DFT results

At the r²SCAN level, Ga2Rh2Mg (P4/mbm, tetragonal) shows a Bader volume averaged over Mg sites of 6.0 Å3, a Bader volume averaged over Rh sites of 20.9 Å3 and a Bader volume averaged over Ga sites of 13.2 Å3.
At the r²SCAN level, SnGa3Au4Sr2 (P-4m2, tetragonal) shows a Bader volume averaged over Sr sites of 19.2 Å3, a Bader volume averaged over Au sites of 27.3 Å3, a Bader volume averaged over Ga sites of 17.3 Å3 and a Bader volume averaged over Sn sites of 23.3 Å3.